Computed values

r2SCAN+rVV10 predicts that Mg-doped antipolar orthorhombic Pbca Hf₀.₅Zr₀.₅O₂ with 3.12% Mg on the cation sites and 1.56% charge-compensating O vacancies on the O sites (in-plane lattice fixed to the polar phase's (001) plane at +1% biaxial strain, most stable orientation of this phase, one Zr₁₆Hf₁₅MgO₆₃ special quasirandom structure) has an effective CN of Mg of 5.9, a d_mean(Mg), bond length of 2.137 Å, an effective CN of Hf of 6.7, a d_mean(Hf), bond length of 2.132 Å, an effective CN of Zr of 6.8 and a d_mean(Zr), bond length of 2.153 Å.